formula; space group; case; functional; result
Al9NbTiW; Cm; Hf-on-Nb substitution, 1 in 5; r2SCAN; "lattice parameter along the a axis 9.299 Å; b-axis length 3.812 Å; lattice parameter c 11.42 Å; average distance from the impurity site to the 12 nearest atoms 2.824 Å; ΔV/V (per-atom volumes) 0.556 %"
Ca2IrLa(100); Pnma; 7.5 Å film; HSE06; WF 2.6 eV